First-principles data

With r²SCAN, we obtain for LiSrBO3 (space group P21/c) an unsigned quadrupole coupling constant (QCC) of Sr of 41.5 MHz, a highest ν_NQR(Sr) of 6.91 MHz, an electric field gradient (EFG) Vzz at boron nuclei of 2.67 ×10²¹ V/m², a B quadrupolar asymmetry parameter ηQ of 0.08, an unsigned quadrupole coupling constant (QCC) of B of 2.62 MHz and a highest ν_NQR(B) of 1.31 MHz.

With r2SCAN+rVV10, we obtain for NaTlTiCl6 (space group P312, No. 149) an unsigned quadrupole coupling constant (QCC) of Cl of 18.2 MHz and a highest ν_NQR(Cl) of 9.15 MHz.